DFT results

PdPt3S3Te (Pm, no. 6) was studied in PET-OMat-S (machine-learned potential), where its Voigt–Reuss–Hill shear modulus equals 21.06 GPa and its VRH Young's modulus equals 59.02 GPa.

Within MACE-MPA-0 (machine-learned potential), Zn4TeSSe2 (Pm) is found to have a Voigt–Reuss–Hill shear modulus of 22.66 GPa, a VRH Young's modulus of 59.55 GPa, a highest Gamma-point phonon wavenumber of the calculated cell of 257.7 cm⁻¹, a VRH Poisson's ratio of 0.314, a longitudinal wave speed cL in a polycrystal of 4.102 km s⁻¹ and a transverse sound velocity vt of the polycrystalline aggregate of 2.136 km s⁻¹.

Within SevenNet-0+D3(BJ) (machine-learned potential), KRb3Ni2O4 (Amm2, no. 38) is found to have a Voigt–Reuss–Hill shear modulus of 12.20 GPa, a VRH Young's modulus of 31.88 GPa, a highest Gamma-point phonon wavenumber of the calculated cell of 825.4 cm⁻¹, an enthalpy of mixing ΔH_mix from the I4/mmm end members Rb2NiO2 and K2NiO2 of 4.741 meV atom⁻¹, a VRH Poisson's ratio of 0.307 and a longitudinal wave speed cL in a polycrystal of 3.472 km s⁻¹.

Co3Pt3Ni2 (R3m, no. 160) was studied in PET-OMat-S (machine-learned potential), where its Voigt–Reuss–Hill shear modulus equals 90.72 GPa, its VRH Young's modulus equals 235.6 GPa, its single-crystal elastic constant C11 equals 366.3 GPa, its single-crystal elastic constant C12 equals 141.9 GPa, its single-crystal elastic constant C13 equals 106.4 GPa and its single-crystal elastic constant C33 equals 322.5 GPa.

Within PET-OMat-S (machine-learned potential), Ag3Sb (Pm-3m) is found to have a Voigt–Reuss–Hill shear modulus of 23.67 GPa, a VRH Young's modulus of 64.42 GPa and a mixing energy relative to Ag and Sb in the Fm-3m structure of -69.12 meV atom⁻¹.

Within GGA-PBEsol, Ga3Al2P3As2 (Cm, no. 8) is found to have a Voigt–Reuss–Hill shear modulus of 46.32 GPa, a VRH Young's modulus of 116.4 GPa, a VRH Poisson's ratio of 0.256 and an empirically predicted hardness HV of 6.994 GPa.

rocksalt ZnO was studied in GGA-PBEsol, where its Voigt–Reuss–Hill shear modulus equals 69.18 GPa, its VRH Young's modulus equals 184.8 GPa, its single-crystal elastic constant C11 equals 255.0 GPa, its single-crystal elastic constant C12 equals 153.3 GPa, its single-crystal elastic constant C44 equals 84.97 GPa and its VRH Poisson's ratio equals 0.336. Measurements on ZnO (P63mc) find a Young's modulus of 123 GPa. Measurements on ZnO (zincite, P63mc) find a shear modulus of 44.2 GPa (polycrystal, 298 K, 99% dense, ultrasonic interferometry) and a Poisson's ratio of 0.357.

Within GGA-PBEsol, In2CS (P3m1) (remark: doubtful) is found to have a Voigt–Reuss–Hill shear modulus of 31.54 GPa, a VRH Young's modulus of 83.00 GPa, a single-crystal elastic constant C11 of 137.3 GPa, a single-crystal elastic constant C12 of 63.71 GPa, a single-crystal elastic constant C13 of 34.00 GPa and a single-crystal elastic constant C33 of 140.2 GPa.

HfSn3S4Se4 (Pm, no. 6) was studied in PET-OMat-S+D3(BJ) (machine-learned potential), where its Voigt–Reuss–Hill shear modulus equals 18.23 GPa, its VRH Young's modulus equals 46.11 GPa and its VRH Poisson's ratio equals 0.265.

Within PET-OMAD-S (machine-learned potential), Sc5AlN6 (C2/m, no. 12) is found to have a Voigt–Reuss–Hill shear modulus of 159.8 GPa and a VRH Young's modulus of 380.6 GPa.

Ni3Au2 (R-3m, no. 166) was studied in SevenNet-0 (machine-learned potential), where its Voigt–Reuss–Hill shear modulus equals 25.95 GPa, its VRH Young's modulus equals 73.77 GPa, its single-crystal elastic constant C11 equals 215.7 GPa, its single-crystal elastic constant C12 equals 156.2 GPa, its single-crystal elastic constant C13 equals 116.7 GPa and its single-crystal elastic constant C33 equals 206.4 GPa.

Pd2Co3NiO6 (C2/m, no. 12) was studied in PET-OMat-S (machine-learned potential), where its Voigt–Reuss–Hill shear modulus equals 71.76 GPa, its VRH Young's modulus equals 188.6 GPa, its VRH Poisson's ratio equals 0.314, its longitudinal wave speed cL in a polycrystal equals 6.045 km s⁻¹, its transverse sound velocity vt of the polycrystalline aggregate equals 3.148 km s⁻¹ and its θD from the mean sound velocity equals 480.4 K.

Within SevenNet-0 (machine-learned potential), vacancy-ordered double perovskite Rb2SnCl6 (Fm-3m) is found to have a Voigt–Reuss–Hill shear modulus of 1.36 GPa, a VRH Young's modulus of 3.83 GPa, a single-crystal elastic constant C11 of 10.69 GPa, a single-crystal elastic constant C12 of 5.38 GPa, a single-crystal elastic constant C44 of 0.83 GPa and a VRH Poisson's ratio of 0.411.

ordered Ga0.5Al0.5Sb (Cm, no. 8) was studied in PET-MAD-S 1.6 (machine-learned potential) (remark: doubtful: the cell is unstable against strain in DFT), where its Voigt–Reuss–Hill shear modulus equals 21.09 GPa, its VRH Young's modulus equals 51.72 GPa, its VRH Poisson's ratio equals 0.226, its longitudinal wave speed cL in a polycrystal equals 3.189 km s⁻¹, its transverse sound velocity vt of the polycrystalline aggregate equals 1.897 km s⁻¹ and its θD from the mean sound velocity equals 216.5 K.

Cd2Hg3ZnSe3Te3 (Cm, no. 8) was studied in SevenNet-l3i5 (machine-learned potential), where its Voigt–Reuss–Hill shear modulus equals 11.87 GPa, its VRH Young's modulus equals 32.21 GPa, its highest Gamma-point phonon wavenumber of the calculated cell equals 177.3 cm⁻¹, its enthalpy of mixing ΔH_mix from the Cm end members Cd5ZnSe3Te3 and Hg5ZnSe3Te3 equals -0.471 meV atom⁻¹, its VRH Poisson's ratio equals 0.357 and its longitudinal wave speed cL in a polycrystal equals 2.874 km s⁻¹.

Within GGA-PBE, ScTaPd2Sn2 (R3m) is found to have a Voigt–Reuss–Hill shear modulus of 53.38 GPa, a VRH Young's modulus of 139.3 GPa, a single-crystal elastic constant C11 of 197.3 GPa, a single-crystal elastic constant C12 of 85.97 GPa and a single-crystal elastic constant C13 of 76.87 GPa.

Within PET-OMat-S (machine-learned potential), Mg3La3TlGa2 (P-6) is found to have a Voigt–Reuss–Hill shear modulus of 28.73 GPa, a VRH Young's modulus of 71.49 GPa, a highest Gamma-point phonon wavenumber of the calculated cell of 222.2 cm⁻¹ and an enthalpy of mixing ΔH_mix from the P-62m end members MgLaTl and MgLaGa of 7.570 meV atom⁻¹.

Within PET-OMat-S (machine-learned potential), WPdSi (P-62m, no. 189) is found to have a Voigt–Reuss–Hill shear modulus of 100.3 GPa, a VRH Young's modulus of 261.5 GPa, a single-crystal elastic constant C11 of 343.3 GPa, a single-crystal elastic constant C12 of 151.6 GPa, a single-crystal elastic constant C13 of 177.8 GPa and a single-crystal elastic constant C33 of 297.8 GPa.

TiSnPtSe6 (Cm, no. 8) was studied in PET-OMat-S+D3(BJ) (machine-learned potential), where its Voigt–Reuss–Hill shear modulus equals 23.97 GPa and its VRH Young's modulus equals 61.15 GPa.

Within PET-MAD-S 1.6 (machine-learned potential), TiTaRu2 (P4/mmm, no. 123) is found to have a Voigt–Reuss–Hill shear modulus of 76.99 GPa, a VRH Young's modulus of 199.3 GPa, a single-crystal elastic constant C11 of 252.2 GPa, a single-crystal elastic constant C12 of 110.3 GPa, a single-crystal elastic constant C13 of 121.0 GPa and a single-crystal elastic constant C33 of 242.1 GPa.

Cu3Al4 (C2/m, no. 12) was studied in PET-MAD-S 1.6 (machine-learned potential), where its Voigt–Reuss–Hill shear modulus equals 37.93 GPa and its VRH Young's modulus equals 101.6 GPa.

Within PET-OMAD-S+D3(BJ) (machine-learned potential), HfTi3N4Cl4 (Cmm2) is found to have a Voigt–Reuss–Hill shear modulus of 39.67 GPa and a VRH Young's modulus of 95.85 GPa.

Within PET-OMat-S (machine-learned potential), ordered Sc0.5In0.5N (C2/m, no. 12) is found to have a Voigt–Reuss–Hill shear modulus of 104.2 GPa and a VRH Young's modulus of 261.6 GPa.

Within MACE-MPA-0 (machine-learned potential), CoMg3ZnO5 (Imm2, no. 44) is found to have a Voigt–Reuss–Hill shear modulus of 78.93 GPa, a VRH Young's modulus of 201.6 GPa, a highest Gamma-point phonon wavenumber of the calculated cell of 492.7 cm⁻¹ and an enthalpy of mixing ΔH_mix from the Immm end members CoZn4O5 and CoMg4O5 of -3.872 meV atom⁻¹.

Within SevenNet-0+D3(BJ) (machine-learned potential), ordered In0.75Ga0.25Se (Cm, no. 8) is found to have a Voigt–Reuss–Hill shear modulus of 12.81 GPa and a VRH Young's modulus of 33.92 GPa.

Cd2Hg2ZnTe5 (R3m, no. 160) was studied in Stillinger-Weber (force field), where its Voigt–Reuss–Hill shear modulus equals 17.45 GPa, its VRH Young's modulus equals 46.34 GPa, its single-crystal elastic constant C11 equals 73.02 GPa, its single-crystal elastic constant C12 equals 33.96 GPa, its single-crystal elastic constant C13 equals 30.13 GPa and its single-crystal elastic constant C33 equals 70.15 GPa.

Ta2W4C5N (Cm, no. 8) was studied in PET-OMat-S (machine-learned potential), where its Voigt–Reuss–Hill shear modulus equals 231.9 GPa, its VRH Young's modulus equals 570.2 GPa, its highest Gamma-point phonon wavenumber of the calculated cell equals 664.6 cm⁻¹, its enthalpy of mixing ΔH_mix from the Amm2 end members TaW2N3 and TaW2C3 equals -27.09 meV atom⁻¹, its VRH Poisson's ratio equals 0.229 and its longitudinal wave speed cL in a polycrystal equals 6.641 km s⁻¹.

Within MACE-MPA-0 (machine-learned potential), GeSn2N4 (P2_1/m, no. 11) is found to have a Voigt–Reuss–Hill shear modulus of 34.71 GPa, a VRH Young's modulus of 96.14 GPa, a VRH Poisson's ratio of 0.385, an empirically predicted hardness HV of 5.241 GPa, a longitudinal wave speed cL in a polycrystal of 5.755 km s⁻¹ and a transverse sound velocity vt of the polycrystalline aggregate of 2.490 km s⁻¹.

Within GGA-PBEsol, MgZnAl4S8 (F-43m, no. 216) is found to have a Voigt–Reuss–Hill shear modulus of 40.07 GPa, a VRH Young's modulus of 104.5 GPa, a highest Gamma-point phonon wavenumber of the calculated cell of 435.6 cm⁻¹, an enthalpy of mixing ΔH_mix from the Fd-3m end members ZnAl2S4 and MgAl2S4 of 2.915 meV atom⁻¹, a VRH Poisson's ratio of 0.304 and a longitudinal wave speed cL in a polycrystal of 6.931 km s⁻¹.

ordered Cs0.5Rb0.5H (R-3m, no. 166) was studied in MACE-MPA-0 (machine-learned potential), where its Voigt–Reuss–Hill shear modulus equals 8.92 GPa, its VRH Young's modulus equals 22.39 GPa, its single-crystal elastic constant C11 equals 25.94 GPa, its single-crystal elastic constant C12 equals 9.09 GPa, its single-crystal elastic constant C13 equals 10.26 GPa and its single-crystal elastic constant C33 equals 26.34 GPa.

ordered CdTe0.5Se0.5 (P-4m2, no. 115) was studied in Stillinger-Weber (force field), where its Voigt–Reuss–Hill shear modulus equals 24.35 GPa, its VRH Young's modulus equals 62.37 GPa, its enthalpy of mixing ΔH_mix from the F-43m end members CdTe and CdSe equals 15.07 meV atom⁻¹, its VRH Poisson's ratio equals 0.281, its longitudinal wave speed cL in a polycrystal equals 3.702 km s⁻¹ and its transverse sound velocity vt of the polycrystalline aggregate equals 2.044 km s⁻¹.

ordered Zr0.2Ti0.8N (R-3m, no. 166) was studied in SevenNet-0 (machine-learned potential), where its Voigt–Reuss–Hill shear modulus equals 127.1 GPa, its VRH Young's modulus equals 330.1 GPa, its single-crystal elastic constant C11 equals 435.6 GPa, its single-crystal elastic constant C12 equals 177.5 GPa, its single-crystal elastic constant C13 equals 211.9 GPa and its single-crystal elastic constant C33 equals 379.6 GPa.